DFT results

DFT-LDA predicts that monoclinic Hf6Co3NiSi6 (Cm, #8) (remark: doubtful: it includes the strain energy of another functional's geometry) has a ΔH_mix relative to Hf3Co2Si3 (Cmcm) and Hf3Ni2Si3 (Cmcm) of 1.257 meV per atom.